{"formula": "W3Se2Te4", "sg": "P-6m2", "case": "+1% biaxial strain in the (0001) plane", "xc": "r2SCAN+rVV10", "energy relative to the unstrained cell [meV/atom]": 2.636, "mean in-plane stress, positive in tension [GPa]": 1.727}
{"formula": "pseudobrookite MgTi2O5", "case": "(010)-plane biaxial strain: -1.6%", "xc": "PET-OMAD-S (machine-learned potential)", "energy relative to the unstrained cell [meV/atom]": 5.104, "mean in-plane stress, positive in tension [GPa]": -4.620}